First-principles data

HSE06 gives Sn_ad on free-standing ML 2H-MoS₂ a charge state with the lowest formation energy at midgap E_F of 1 e, a highest accessible stable charge state q of 2 e and a lower end of the range of stable charges of 0.00 e.
rev-vdW-DF2 gives substitutional nitrogen on the selenium sublattice of a suspended 2H-WSe₂ monolayer at 2% compressive biaxial strain a charge state with the lowest formation energy at midgap E_F of -1 e.
dielectric-dependent range-separated hybrid r²SCAN gives In substituting for S in free-standing monolayer 2H-WS₂ a charge state with the lowest formation energy at midgap E_F of 0.00 e, a highest accessible stable charge state q of 1 e and a lower end of the range of stable charges of -1 e.
rev-vdW-DF2 gives an Co atom at an interstitial site inside a suspended 2H-MoSe₂ monolayer a charge state with the lowest formation energy at midgap E_F of 0.00 e.
r²SCAN+rVV10 gives B on N's site beside a vacancy of N in free-standing monolayer h-BN a charge state with the lowest formation energy at midgap E_F of 0.00 e.
rev-vdW-DF2 gives an Co atom at an interstitial site inside a suspended 2H-MoTe₂ monolayer a charge state with the lowest formation energy at midgap E_F of 0.00 e.
rev-vdW-DF2 predicts that C_Sn point defect in suspended monolayer 1T-SnS₂ (remark: a further charge may be stable) has a charge state with the lowest formation energy at midgap E_F of 0.00 e.
rev-vdW-DF2 gives Ti_Pt point defect in suspended monolayer 1T-PtSe₂ a charge state with the lowest formation energy at midgap E_F of 0.00 e.